Computed values

crystal, space group, system, method, remark, result, expt.
Mg6Ni3Zn2InSb3Te6, P3m1, -, DFT-r2SCAN, -, density 5.86 g cm⁻³; energy above the convex hull of competing phases 87 meV per atom; cohesive energy 3.05 eV per atom; N(E_F) 0.16 per eV per atom, -
LiCuAlBS4, Pc, -, DFT-r2SCAN, -, formation enthalpy -0.94 eV per atom, -
triclinic Cu2Se (copper(I) selenide), "P-1, triclinic", -, DFT-HSE06, -, computed band gap E_g 0.72 eV, Cu2Se (phase not stated): band gap = 1.4 eV
monoclinic CdAg2SiTeS3, "Cm, monoclinic", -, G0W0 with the Wannier-Mott model (from r²SCAN), with the binding by the Wannier-Mott model, lowest zero-momentum exciton energy E_X (G0W0/BSE) 1.82 eV, -
orthorhombic Cu3La4Ba8O6N6, "Immm, orthorhombic", -, DFT-r2SCAN, -, formation enthalpy -1.76 eV per atom, -
ThCuAsO, P4/nmm, -, DFT-HSE06, -, computed band gap E_g 0.00 eV, -
cubic Sc6MgC2O6, "Fm-3m, cubic", -, r²SCANh, -, cell volume per atom 11.7 Å^3/atom, -
CuAl7Ta16O48, Cmmm, -, DFT-r2SCAN, -, density 8.35 g cm⁻³; energy above the convex hull of competing phases 62 meV per atom; cohesive energy 7.08 eV per atom, -
tetragonal scandium ruthenium silicide (ScRu2Si2), "I4/mmm, tetragonal", -, DFT-r2SCAN, -, modulus of elasticity in shear 72 GPa; Young's modulus E 190 GPa, -
monoclinic cesium cadmium oxide (Cs2Cd2O3), "P2_1/c, monoclinic", -, DFT-HSE06, -, computed direct band gap 2.12 eV, -
orthorhombic Be2GeSiN4, "Pmn2_1, orthorhombic", -, "r²SCAN, without spin-orbit coupling, over all directions", -, average electron effective mass 0.40 m₀, -
Be5Ge2Si3N10, Pna21, -, DFT-r2SCAN, -, formation enthalpy -1.14 eV per atom, -
triclinic gadolinium chromium oxide (Gd8Cr7O24), "P-1, triclinic", -, DFT-r2SCAN, -, formation enthalpy -3.08 eV per atom, -
orthorhombic Ti4GdC2O4, "Cmcm, orthorhombic", (001) surface plane, DFT-r2SCAN, -, work function Φ 3.50 eV, -
rhombohedral barium lead oxide (Ba4PbO6), "R-3c, rhombohedral", -, DFT-r2SCAN, -, computed band gap E_g 2.30 eV, -
hexagonal tantalum gallium carbide (Ta3GaC2), "P6_3/mmc, hexagonal", -, DFT-r2SCAN, -, net magnetic moment μ 0.00 μB/atom, -